DFT results

TaTi4VC3 (P3m1) by HSE06 -> calculated Eg 0.00 eV
Pt5S3Se5Te2 (P3m1), 4 GPa by BEEF-vdW -> volume 20.4 Å^3/atom
CaY2Pt2Au (I4mm) by LDA -> electronic DOS in a window of about ±0.4 eV centered on the Fermi energy 0.566 states/eV per atom
BaAu (P63/mmc) by PBEsol (remark: without LO-TO splitting) -> maximum zone-center phonon frequency (no LO-TO splitting) 145 1/cm